First-principles data

Within r2SCAN+rVV10, BeRbAs (P6_3/mmc) is found to have a magnetization M of 0.00 Bohr magnetons per atom.
In4As3Sb at a strain of −2% was studied in VASP (HSE06, coarse mesh), where its bimolecular recombination coefficient B equals 0.254 10⁻¹⁰ cm³/s, its log10 of the direct hole Auger coefficient C_p equals -25.78 cm⁶/s and its energy of the lowest X or L valley above the Γ valley equals 0.884 eV.
OsThGe2 (Immm) was studied in r2SCAN meta-GGA, where its formation energy equals -0.59 eV atom⁻¹.
Within r2SCAN meta-GGA, Sr2Cu2O5 (Pmmm) is found to have a ρ of 5.71 g/cc, a crystal binding energy relative to isolated atoms of 4.58 eV atom⁻¹ and a total DOS at the Fermi energy of 0.418 per eV per atom.
ScRu2 (P63/mmc) was studied in r2SCAN meta-GGA, where its average volume per atom equals 16.1 Å³/atom.
Within DFT-LDA, Sn2Ga2Pd3Mg2 (P3m1) is found to have a formation energy of -0.51 eV atom⁻¹.
Within DFT (PBEsol), Ir3Rh4Mg4P6 (Pm-3n) is found to have an average volume per atom of 14.2 Å³/atom.
Within r2SCAN+rVV10, the (01-12) surface of BaCN2 (R-3m) is found to have an E_vac − E_VBM of 4.00 eV.
Within our DFT code (PBEsol), MoTe2: monolayer MoTe2 with 1 N, 1 O and 1 H added, and 1 Mo removed, structure 3fc72f is found to have an energy referenced to the starting point of 0.23 eV.
Within VASP (PBEsol with hybrid band edges), Al-doped 4H-SiC (10^18.5 cm⁻³) grown at 1700 °C with an anion share of 1 is found to have a log10 p (cm^-3) of 16.24, a log10 of the compensating charge density in cm⁻³ of 14.21 and a supersaturation Δμ of -0.797 eV.
a (10-11)-oriented PtCs2 surface (P6_3/mmc) was studied in DFT (PBE) (remark: perhaps lowered by a distortion), where its E_surf equals 0.13 J/m².
TaCdF7 (Imma) was studied in HSE06 hybrid DFT, where its computed VBM–CBM gap equals 6.57 eV.
Within PBE in a virtual crystal, W-6Os (ε_glide = −0.6%, ε_normal = +1%) (remark: counted from the easy core) is found to have a hard-core energy of 124 meV per b.
Ga4V2Zr (I4/mmm) was studied in r2SCAN meta-GGA, where its ρ equals 7.21 g/cc, its ΔE vs. competing phases equals -51 meV atom⁻¹, its crystal binding energy relative to isolated atoms equals 4.27 eV atom⁻¹ and its total DOS at the Fermi energy equals 0.17 per eV per atom.
Within VASP (PBEsol with hybrid band edges), Si, doped with 10^18.8 cm⁻³ Ga, grown at 1100 °C is found to have a log10 p (cm^-3) of 18.71 and a log10 of the compensating charge density in cm⁻³ of 12.99.
Ir2LaB2 (Fddd) was studied in DFT (PBE), where its ρ equals 11.70 g/cc, its ΔE vs. competing phases equals -50 meV atom⁻¹, its crystal binding energy relative to isolated atoms equals 7.03 eV atom⁻¹ and its total DOS at the Fermi energy equals 0.44 per eV per atom.
Within r2SCAN meta-GGA, a (110)-oriented Ti2NdNaO6 surface (Pmn2_1) is found to have an E_surf of 1.24 J/m².
PtLaP (I4_1md) was studied in r2SCAN meta-GGA, where its computed VBM–CBM gap equals 0.00 eV.
a (001)-oriented RhBaGe surface (Pnma) was studied in r2SCAN meta-GGA, where its E_surf equals 0.42 J/m².
Within DFT (PBEsol), LiMgPtSb (F-43m) (compare: mixture) is found to have a PBEsol equilibrium volume of 16.84 Å³/atom and a PBEsol formation energy of -0.617 eV atom⁻¹.
Al5CuNd3 (Pmma) was studied in r2SCAN meta-GGA, where its ρ equals 5.16 g/cc, its ΔE vs. competing phases equals 31 meV atom⁻¹ and its total DOS at the Fermi energy equals 0.47 per eV per atom.
Within r2SCAN+rVV10, BiNbTa2 (P4/nmm) is found to have a ρ of 13.07 g/cc, a ΔE vs. competing phases of 5 meV atom⁻¹, a crystal binding energy relative to isolated atoms of 6.52 eV atom⁻¹ and a total DOS at the Fermi energy of 0.78 per eV per atom.
SnAcI (P-3m1) was studied in r2SCAN+rVV10, where its magnetization M equals 0.00 Bohr magnetons per atom.
PbHfF8 (Cmmm) was studied in r2SCAN+rVV10, where its magnetization M equals 0.00 Bohr magnetons per atom.
1 µm of Ga2AsP, doped to 1e15 cm⁻³ was studied in VASP (mBJ), where its BV equals 47.0 V and its electron ionization threshold energy equals 3.16 eV.
Within r2SCAN meta-GGA, ordered Cs0.5Na1.5O (C2/m) is found to have an average volume per atom of 19.1 Å³/atom.
Within r2SCAN meta-GGA, IrTbSb (F-43m) (remark: 4f moments left out) is found to have a magnetization M of 0.00 Bohr magnetons per atom.
Zr6K4SbTe11 (Pm) was studied in r2SCAN meta-GGA, where its average volume per atom equals 34.3 Å³/atom.
Within r2SCAN meta-GGA, In3Pd4Sm (Im-3m) is found to have a ρ of 10.15 g/cc, a ΔE vs. competing phases of 116 meV atom⁻¹ and a total DOS at the Fermi energy of 0.51 per eV per atom.
KNa2AlV2O8 (P-3m1) was studied in r2SCAN meta-GGA, where its ρ equals 3.23 g/cc, its ΔE vs. competing phases equals -5 meV atom⁻¹ and its crystal binding energy relative to isolated atoms equals 5.39 eV atom⁻¹.
Si: the Si(001) surface with 2 Sn and 2 H added, structure 25a53b was studied in r2SCAN meta-GGA, where its energy referenced to the starting point equals -3.39 eV.
Within r2SCAN+rVV10, SnB2O3F2 (P31m) is found to have an average volume per atom of 10.2 Å³/atom.